Q: What does ωB97X-D3(BJ) give for gaseous NbCl5(C2H4) (name: pentachloro(ethylene)niobium)?
A: The Hirshfeld charge on the Nb atom is 0.73 e, the least positive Hirshfeld charge on one Cl atom is -0.18 e, the most positive Hirshfeld charge on one Cl atom is -0.10 e and the Hirshfeld charge on the ethylene ligand is 0.06 e.